With r2SCAN+SOC, we obtain for Vac_Ir⁰ (site 2 of 2) in Ir in C2/m, no. 12 (periodic cell with 27 atoms) a D(E) averaged from about 0.4 eV below to about 0.4 eV above E_F of 1.044 states/eV per atom.

With r2SCAN, we obtain for Al_Zn in MgSc₂Zn in P4mm, no. 99 (1 of 8 replaced) a D(E) averaged from about 0.4 eV below to about 0.4 eV above E_F of 0.866 states/eV per atom.